Computed values

[transition-state theory on RPBE//r2SCAN+rVV10] otherwise H-terminated Si(001)-(2×1), reaction SiH4(g) → SiH3* + H* (dissociative adsorption) at the two atoms of one dimer (bare Si and bare Si), 2.36 nm² surface cell (remark: r2SCAN+rVV10 missed its lab check on barriers): log10(rate/s⁻¹) per free site from the gas at 1 Torr, 400 °C = -0.2, log10(rate/s⁻¹) per free site from the gas at 1 Torr, 600 °C = 0.5, log10(rate/s⁻¹) per free site from the gas at 1 Torr, 800 °C = 1.1, log10(rate/s⁻¹) per free site from the gas at 1 Torr, 1000 °C = 1.4
[ωB97M-V/SMD//B3LYP-D4 with 12 explicit outer waters] NH2O⁻ in water, singlet; ligand, in any protonation state: hydroxylamine: mean total intrinsic atomic orbital (IAO) charge of the outer-shell waters = -0.54 e
[LAK on r2SCAN geometries] amorphous InGaZnO4 of low density (5.53 g/cm³), O atom (bonded to 2 Ga and 1 Zn; 2.00 Å from the defect) at interstitial H (charge +1; as a hydroxyl; nearest metals Zn at 2.3 Å, Zn at 2.4 Å, In at 2.5 Å, Ga at 2.7 Å and Ga at 3.4 Å) (remark: such values missed their lab check; a learned potential made the glass): ¹⁷O quadrupole coupling constant (C_Q) = 3.60 MHz
[ωB97X-D3(BJ)] TS of the addition reaction RuO4(g) + H2O(g) → RuO3(OH)2(g), along the singlet reaction coordinate: H···O separation in the bond undergoing cleavage = 1.33 Å, Mayer bond order of the breaking H–O bond = 0.34, r_Ru–O (forming bond) = 2.16 Å, MBO of the forming Ru–O bond = 0.64, r_H–O (forming bond) = 1.12 Å, MBO of the forming H–O bond = 0.61